Simulation summary

## Zn3SSe2 [P63mc, No. 186], (10-10) surface, 3.4 Å slab
RPBE+U results
ionization potential (IP): 5.84 eV

## lithium fluoride LiF [Fm-3m, No. 225], substitutional oxygen on the fluorine site (O_{F}), 1-in-16 replacement
PBEsol results
net spin magnetic moment per cell: 0.999 Bohr magnetons
largest single-site spin moment (m_max): 0.666 Bohr magnetons

## RbGa3 [F222]
PBE results
lattice parameter a: 9.090 angstrom
lattice constant b: 9.097 angstrom
unit cell dimension c: 15.25 angstrom

## chalcopyrite LiInTe2 [I-42d], (110) surface, 4.6 Å film
HSE06@PBE results
ionization potential (IP): 6.01 eV